surface reaction CHCHO_ads → C2H2_ads + O_ads on single-crystal Ru(0001) | harmonic transition-state theory on RPBE//rev-vdW-DF2 | log10 of the forward rate constant in s⁻¹ (200 °C): 0.9 | log10 of the forward rate constant in s⁻¹ (300 °C): 2.9 | log10 of the forward rate constant in s⁻¹ (400 °C): 4.4 | log10 of the backward rate constant in s⁻¹ (300 °C, per site at unit coverages): -4.9
α-cristobalite SiO2(101) with 4.9 single silanols per nm², recoil ejection of Si(OH) from the surface, recoil group: whole Si(OH), direction: outward normal, Si-O bonds to surface: 3, depth of group's Si below highest atom: 1.59 Å, cell: 1.63 nm², temperature: 0 K | r2SCAN+rVV10 on r2SCAN geometries (remark: not checked against measurements) | frozen-atom removal energy (to take neutral Si(OH) far away with every atom frozen): 16.33 eV
HfNF on Hf/N-terminated HfN(100) | rev-vdW-DF2 (remark: this method missed its lab check) | formation energy (against Hf(s), HF(g), NH3(g) and H2(g)): -2.41 eV
perovskite phase of SrHfO3, biaxially strained (001) film, ε = -3%, space group I4/mcm, pseudo-cubic frame with a ≤ b | DFT-PBEsol (remark: the same calculation in PBEsol on the r2SCAN+rVV10 structure missed its lab check; its symmetry isn't settled) | optical permittivity along a: 4.43 | optical permittivity along b: 4.43 | optical permittivity along c: 4.57